DFT results

Q: What does r2SCAN give for a Hf_Ti center (7-fold site) in Ti5Se4 (titanium selenide) [I4/m] (1 in 15)?
A: The density of states within about 0.4 eV of the Fermi level is 0.733 states/eV per atom.